* HfO2(-111) (monoclinic), bare then modified, O ⟶ 2 Cl at 3.1 nm⁻², recoil ejection of Hf from the surface, 0 K, 1.31 nm² cell, Hf kicked outward along the normal, 4 Hf-O and 2 Hf-Cl bonds to the surface, 2.33 Å below the topmost atom: r2SCAN molecular dynamics (remark: not checked against measurements; may be off, as the trajectory didn't conserve energy well) estimated outward kinetic energy E_k retained by HfCl2O after ejection by a recoil of 21.91 eV 0.09 eV